Calculated properties

compound & space group & functional & result \\
\hline
Hg₃MgS₄ & P4̄3m, #215 & r2SCAN+rVV10 & electrons per atom (filled shells, Hg 5d) 10; band centre from the valence band top (filled shells, Hg 5d) -6.19 eV; electrons per atom (filled shells, S 3p) 5.1; band centre from the valence band top (filled shells, S 3p) -2.35 eV \\
Mn3CAs & Cmcm & r2SCAN & electrons per atom (filled shells, As 4p) 4.0; band centre from the Fermi level (filled shells, As 4p) -4.55 eV \\